compound & space group & case & experiment & functional & remark & result \\
\hline
rutile magnesium fluoride & - & -0.8% equibiaxial strain in (001) & - & CHGNet 0.3.0 (machine-learned potential) & - & strain energy E$_s$ 0.673 meV per atom; mean in-plane stress σ$_∥$ (positive = tensile) -1.250 GPa \\
orthorhombic Cs$_2$Pt$_3$S$_2$Se$_2$ & Fmm2 & -1% equibiaxial strain in (001) & - & PET-OMAD-S+D3(BJ) (machine-learned potential) & - & strain energy E$_s$ 1.269 meV per atom; mean in-plane stress σ$_∥$ (positive = tensile) -0.836 GPa \\
monoclinic AlB$_6$N$_4$Sb$_3$ & Cm & - & - & AM05 & - & formation energy -0.45 eV/atom \\
tetragonal La$_2$CoTiS$_6$ & P4/mmm & - & - & MACE-MPA-0 (machine-learned potential) & - & volume 19.8 Å³/atom \\
orthorhombic SnPbSTe & Pmn2$_1$ & -3% equibiaxial strain in (010) & - & rev-vdW-DF2 & - & lattice constant a 4.201 angstrom; unit cell dimension b 12.23 angstrom; unit-cell parameter c 4.409 angstrom; density ρ 7.118 g/cm3; mean nearest-neighbour (NN) spacing 2.856 angstrom; d$_{min}$(Pb–first shell) 2.708 angstrom \\
Er4FeGe & P4/mcc & - & - & GGA-PBE & - & formation energy -0.28 eV/atom \\
CuAl2-type chromium diantimonide & - & non-spin-polarized & - & revTPSS & doubtful: it includes the strain energy of another functional's geometry & energy referenced to the state obtained from a ferromagnetic (FM) initial guess 226.3 meV per Cr atom \\
ZrCrN2 & P4/mmm & on the lattice of ZrTiN2 & - & r²SCAN & - & magnetic moment 0.77 Bohr magnetons per atom \\
AsI3 & R-3 & -1% uniaxial strain along [1-100] & - & PBE0@PBE & - & calculated E$_g$^dir 3.588 eV \\
tetragonal Hf$_3$ZrO$_8$ & I$\bar{4}$2m & +2% uniaxial strain parallel to [001] & - & vdW-DF-cx & - & m$_e$* 0.90 m0 \\
hexagonal Co$_4$GeSi & P$\bar{6}$m2 & - & - & r²SCAN & - & DOS within ~0.2 eV of E$_F$ 0.809 states/eV per atom \\
W2Mo2SSe7 & Cm & -1.5% biaxial strain in the (100) plane & - & PBE+D3(BJ) & doubtful & m$_e$* 0.45 m0 \\
cubic SiSn & Fm$\bar{3}$m & - & - & r²SCAN & - & volume 22.2 Å³/atom \\
ceria (CeO$_2$) & Fm$\bar{3}$m & +2% uniaxial strain parallel to [110] & - & PET-OMat-S (machine-learned potential) & - & softest optical mode frequency at q = 0 (negative if unstable) 248.3 cm-1 \\
hexagonal ZrZnP & P$\bar{6}$2m & - & - & GGA-PBE & - & formation energy -0.64 eV/atom \\
tetragonal Pt$_2$NiCu$_9$ & P4/mmm & - & - & LDA & doubtful & DOS within ~0.4 eV of E$_F$ 0.480 states/eV per atom \\
Cd$_2$O$_8$SSe & No. 38 & - & - & MACE-MPA-0 (machine-learned potential) & - & bulk modulus K 51 GPa \\
BiSbTe$_3$ & - & 2D sheet & - & HSE06@PBE & - & electron affinity 4.23 eV \\
TiO2 & Fd-3m & -2.25% biaxial strain in the (110) plane & unstrained TiO2 (anatase, I41/amd): hole mass = 0.8 m_e & GFN1-xTB (tight binding) & doubtful & hole effective mass m$_h$* harmonically averaged over directions 2.237 m0 \\
γ-MgH2 & Pbcn & +1% biaxial strain in the (001) plane & - & GGA-PBE & doubtful & m$_e$* 0.52 m0 \\
cubic In$_4$Sb$_3$P & P$\bar{4}$3m & - & - & r²SCAN & - & H$_V$ (empirical estimate) 3.636 GPa; aggregate compressional wave velocity V$_P$ 3.836 km/s; transverse sound velocity v$_t$ of the polycrystalline aggregate 2.104 km/s; θ$_D$^el 218.5 K \\
tetragonal Ba$_2$SrTi$_3$O$_9$ & P4mm & -1.2% equibiaxial strain in (001) & - & GGA-PBEsol & - & out-of-plane strain ε$_⊥$ for the (001) orientation 1.647 % \\
rhombohedral TiNbCN & R3m & - & - & r²SCAN & - & formation energy -1.25 eV/atom \\
tetragonal Ti$_2$CdN$_2$ & P4mm & P = 10 GPa & - & GGA-PBE & - & volume 15.1 Å³/atom \\
Ni4BC & I422 & - & - & LDA & - & DOS within ~0.2 eV of E$_F$ 0.547 states/eV per atom \\
LuPbAsI2 & P-6m2 & - & - & r²SCAN+rVV10 & doubtful & hole effective mass m$_h$* harmonically averaged over directions 0.989 m0 \\
rhombohedral NaHTa$_2$O$_6$ & R3 & - & - & vdW-DF & doubtful & m$_e$* 1.93 m0 \\
trigonal Hg$_8$S$_7$Se & P3m1 & - & - & MACE-MPA-0 (machine-learned potential) & - & arithmetic mean of the Voigt and Reuss shear moduli 14.42 GPa; Young's modulus E in the Hill approximation 39.20 GPa; C$_{11}$ 66.46 GPa; C$_{12}$ 39.49 GPa; C$_{13}$ 31.85 GPa; C$_{33}$ 79.78 GPa \\
tetragonal ReMoO$_6$ & P4/nmm & ε$_{biax}$ = -4.5% in the (001) plane, all other strains zero & - & r²SCAN & - & mean nearest-neighbour (NN) spacing 1.765 angstrom; d$_{min}$(Re–first shell) 1.723 angstrom; longest Re–X distance (X = first-shell neighbor) 2.099 angstrom \\
orthorhombic MgAgCu & Imma & +1% uniaxial strain parallel to [010] & - & EAM (force field) & - & volume 17.5 Å³/atom \\
B31 nickel monosilicide & - & -0.5% uniaxial strain parallel to [010] & - & LDA (VWN) & - & DOS within ~0.2 eV of E$_F$ 0.257 states/eV per atom \\
orthorhombic CoPtPdNi & Cmmm & +1.5% [001] uniaxial strain, lateral dimensions fixed & - & SevenNet-l3i5 (machine-learned potential) & - & strain energy E$_s$ 2.861 meV per atom; uniaxial normal stress (compression negative) 4.400 GPa \\